Computed values

When a single S atom adsorbed on a suspended 2H-WS<sub>2</sub> monolayer is calculated with r2SCAN+rVV10 (remark: not checked against measurements), the formation energy when neutral (from α-S) is 1.20 eV, the formation energy when neutral (W-rich) is 2.48 eV and the formation energy when neutral (S-rich) is 1.20 eV.
We ran HSE06 on OH on S's site in free-standing monolayer 2H-MoS2 (remark: a lower bound, as the guest's own compounds aren't counted; not checked against measurements) and found that its formation energy when neutral (Mo-rich, with O from O2 gas and H from H2 gas) is -1.62 eV and its formation energy when neutral (S-rich, with O from O2 gas and H from H2 gas) is -0.16 eV.
When Ti on W's site beside a vacancy of Se in free-standing monolayer 2H-WSe2 is calculated with r2SCAN+rVV10 (remark: not checked against measurements), the formation energy when neutral (from hcp Ti, bcc W and solid Se) is 1.90 eV.